DFT-HSE06 predicts that KCu3Te3 in P21/m has a magnetic moment of 0.00 μB per atom.
DFT-r2SCAN predicts that Ba2Mg6Si3 in P-62m has a magnetic moment of 0.00 μB per atom.